First-principles data

| Crystal | Symmetry | System | Method | Remark | Result |
|---|---|---|---|---|---|
| orthorhombic Cu3Au13 | Amm2 | Hg_Au defect (site 4 of 7), substituted fraction x = 1/26 | r²SCAN-L | - | density of states within about 0.4 eV of the Fermi energy 0.274 states/eV per atom |
| tetragonal IrRb2CsO4 | I-4m2 | O_i× defect, periodic cell with 32 atoms | N12 | - | computed energy of the lowest unoccupied state relative to the highest occupied state 0.262 eV |
| tetragonal WMnCu6Se8 | P-4m2 | Se_i× defect, 32-atom supercell, referenced to the pure elements | r²SCAN+rVV10 | doubtful: it includes the strain energy of another functional's geometry | formation energy 1.10 eV |
| orthorhombic CaCs2ClI3 | Immm | (010) facet, film thickness 6.0 Å | HSEsol | - | ionisation energy 6.48 eV |
| trigonal SnLu2Cl2 | P-3m1 | two-dimensional (2D) nanosheet, 2L | DFT (r2SCAN) | - | density of states within about 0.2 eV of the Fermi energy 0.176 states/eV per atom |
| In5Al2As7 | I-4m2 | Ti substituting for In (site 3 of 3), 1 in 10 | PET-OMat-S (machine-learned potential) | - | substitutional energy 0.25 eV |
| monoclinic Sr2ZnNBi | P21/m | (010) facet, film thickness 4.2 Å | PET-MAD-S 1.6+D3(BJ) (machine-learned potential) | - | E_surf 0.75 J/m^2 |
| Co2NiCu | I-4m2 | (100) surface, 5.3 Å film | DFT (PBEsol) | - | density of states within about 0.2 eV of the Fermi energy 1.270 states/eV per atom; highest spin moment of any atom 1.888 Bohr magnetons |
| cubic GaCoIrSc | F-43m | (110) facet, film thickness 10.7 Å | DFT (r2SCAN) | doubtful | density of states within about 0.2 eV of the Fermi energy 0.479 states/eV per atom; spin polarisation in the vicinity of the Fermi level -0.62 %; highest spin moment of any atom 1.481 Bohr magnetons |
| LaRhPdP2 | - | (100) film, about 8 Å thick (on the ordered crystal's own axes) | DFT (r2SCAN) | - | density of states within about 0.2 eV of the Fermi energy 0.548 states/eV per atom |
| cubic Co2Yb | Fd-3m | - | DFT (PBEsol) | - | spin polarisation in the vicinity of the Fermi level -59.97 %; highest spin moment of any atom 1.367 Bohr magnetons |
| monoclinic Zr8CO3 | C2/m | V_Zr× defect (site 3 of 3), periodic cell with 36 atoms | hybrid DFT (HSE06) | - | density of states within about 0.4 eV of the Fermi energy 0.433 states/eV per atom |
| Al6PdLa2 | - | film, in (10-10) orientation,, approximately 10 Å thick, indexed in the unit cell of the ordered structure | vdW-DF-cx | - | density of states within about 0.2 eV of the Fermi energy 0.500 states/eV per atom |
| monoclinic In3AlZn2Si2N8 | C2 | - | hybrid DFT (HSE06) | - | computed band-gap energy 2.71 eV |
| hexagonal BiInO2 | P63/mmc | (10-10) facet, film thickness 14.5 Å | DFT (r2SCAN) | - | E_surf 0.69 J/m^2 |
| Ba4GeBr4 | C2/m | neutral Ba vacancy (next to 5 Br and 1 Ge), 27-atom cell, from the pure elements | DFT (PBEsol) | - | formation energy 2.33 eV |